First-principles data

CeN [Fm-3m], -1% biaxial strain in the (111) plane | MACE-MPA-0 (machine-learned potential) | strain energy 2.745 meV atom⁻¹ | average in-plane stress (σxx + σyy)/2 (tensile > 0) -2.752 GPa
Cs2AgBiBr6 double perovskite, +3% equibiaxial strain in (111) | CHGNet 0.3.0 (machine-learned potential) | strain energy 2.624 meV atom⁻¹ | average in-plane stress (σxx + σyy)/2 (tensile > 0) 0.354 GPa
LaZr [Pm-3m, cubic] | HSE06 | cell volume per atom 28.8 A^3/atom
Zn2AlNO2 [Cmc21, orthorhombic] | PBEsol+D3(BJ) | electron band mass 0.25 mₑ
Pt2Ge2TeSe [P21, monoclinic], +1% axial strain in the [010] direction | r2SCAN | cell volume per atom 19.8 A^3/atom
UAs2O6 [P-3m1, trigonal] | HSE06 (remark: doubtful: it includes the strain energy of another functional's geometry) | ΔHf -1.72 eV per atom
Zr12In2BiAs [Fm-3, cubic] | PET-MAD-S 1.6 (machine-learned potential) | lowest zone-center optical phonon frequency (negative if imaginary) 86.39 cm-1
Ag2TcF6 [P-3m1] | PBEsol | ΔHf -1.42 eV per atom
Sc4BiSe3 [Pmmm, orthorhombic] | LAK | mean density of states in a window of roughly ±0.2 eV centred on EF 0.557 states/eV per atom
SnZnSe2, sheet, +2.4% equibiaxial in-plane strain | LDA (remark: doubtful) | electron affinity (EA) 4.78 eV
MgSiO3 post-perovskite [Cmcm, orthorhombic], under an applied pressure of 1.5 GPa | r2SCAN | median of the optical transition energies 14.52 eV
LiTi3O6 [Cm, monoclinic] | r2SCAN | lattice parameter a 14.11 angstrom | b lattice parameter 2.947 angstrom | c 4.951 angstrom | theoretical density 3.979 g cm⁻³ | average nearest-neighbor distance 1.921 angstrom | lattice angle β of the conventional cell 92.27 degrees